Crystal & Space group & System & Theory & Remark & Result \\
\hline
monoclinic C4H3BrN2 & P21/c & at 6 GPa & PET-OMat-S+D3(BJ) (machine-learned potential) & doubtful: the cell isn't fully relaxed & lowest zone-center optical phonon frequency (negative if imaginary) 28.10 cm-1 \\
tetragonal CaLaRu4Ge4 & P4/mmm & - & PET-OMat-S (machine-learned potential) & without LO-TO splitting & highest phonon wavenumber at q = 0 (without LO–TO splitting) 276 cm-1 \\
cubic TiMn4Mo & F-43m & - & r²SCAN & - & polycrystalline P-wave velocity 6.735 km/s; S-wave velocity of the polycrystalline material 3.111 km/s; Debye temperature ΘD from the average sound velocity 452.7 K \\
trigonal WMoCo8Al2 & P3m1 & - & r²SCAN & doubtful & E_f -0.05 eV atom⁻¹ \\
Ba2TiPbO6 & P4/mmm & - & optPBE-vdW & - & volume per atom 14.8 A^3/atom \\
tetragonal BaCdSbF & P4/nmm & - & PBEsol & - & lowest zone-center optical phonon frequency (negative if imaginary) 38.60 cm-1 \\
triclinic La4Ta2O11 & P-1 & - & SevenNet-l3i5 (machine-learned potential) & - & lowest zone-center optical phonon frequency (negative if imaginary) 42.01 cm-1 \\
tetragonal NbRu2Cu & P4/mmm & in the NbRu2Pt lattice & r²SCAN & - & D(E) averaged from about 0.2 eV below to about 0.2 eV above EF 0.986 states/eV per atom; average band velocity magnitude at EF 3.377 10⁵ m/s \\
LiAgSr2Te2F2 & P-4m2 & - & PET-MAD-S 1.6 (machine-learned potential) & - & E_f -2.38 eV atom⁻¹ \\
trigonal Cd5HgS5Te & P3m1 & at 8 GPa & r²SCAN & doubtful: the gap is so narrow that the bands may be crossed or inverted & calculated E_gap 0.03 eV \\
In3Al2N2As3 & R3m & - & SevenNet-0 (machine-learned potential) & - & volume per atom 21.4 A^3/atom \\
TaZrC2 & C2/m & - & LDA & - & calculated E_gap 0.00 eV \\
tetragonal BaZn2Bi2 & I4/mmm & - & MACE-MPA-0 (machine-learned potential) & - & E_f -0.39 eV atom⁻¹ \\
trigonal Rh5Co7 & P3m1 & - & PBEsol & - & magnetic moment 1.19 μ_B/atom \\
rhombohedral In4BP2As3 & R3m & - & PET-OMAD-S (machine-learned potential) & - & Hill shear modulus 26.06 GPa; isotropic Young's modulus in the Voigt–Reuss–Hill (VRH) scheme 68.86 GPa; second-order elastic constant C11 94.21 GPa; second-order elastic constant C12 47.00 GPa; second-order elastic constant C13 41.40 GPa; second-order elastic constant C33 133.5 GPa \\
Nb3MoC4 & I4/mmm & - & HSE06 & - & calculated E_gap 0.00 eV \\
Ir2PtPd & P4/mmm & - & SevenNet-l3i5 (machine-learned potential) & without LO-TO splitting & highest phonon wavenumber at q = 0 (without LO–TO splitting) 169 cm-1 \\
KNaCu2TeSe & P-3m1 & +1.8% shear strain between [11-20] and [1-100] & r²SCAN & - & strain energy per atom 0.787 meV/atom; stress in shear 0.590 GPa \\
Co2FeNi3 & P4/mmm & - & r²SCAN & - & magnetic moment 1.44 μ_B/atom \\
monoclinic VAg5 & P2/m & at 1.5 GPa & r²SCAN & - & unit-cell parameter a 4.138 angstrom; cell parameter along the b axis 4.047 angstrom; c lattice constant 6.420 angstrom; theoretical density 9.629 g/cm^3; mean nearest-neighbour distance 2.855 angstrom; distance from vanadium to the closest atom in its first coordination shell 2.858 angstrom \\
CaCoPt2Ga4 & R-3m & - & SevenNet-0 (machine-learned potential) & - & second-order elastic constant C11 139.0 GPa; second-order elastic constant C12 109.1 GPa; second-order elastic constant C13 59.40 GPa; second-order elastic constant C33 91.57 GPa; second-order elastic constant C44 -5.22 GPa \\
trigonal Cd2Hg4S3Se3 & P3m1 & ε_biax = +3.6% in the (0001) plane & HSE06 & - & calculated E_gap 0.40 eV \\
hexagonal CaZnSi & P-6m2 & - & PBEsol & - & E_f -0.44 eV atom⁻¹ \\
Rb2CaMgAs2 & P-4m2 & - & PET-OMat-S+D3(BJ) (machine-learned potential) & - & bulk elastic modulus 26 GPa \\